{"compound": "a single Mn adatom on Rh(100)", "method": "DFT (PBEsol)", "remark": "the same calculation in r2SCAN+rVV10 missed its lab check on barriers", "hopping diffusion barrier in the easiest direction [eV]": 0.710}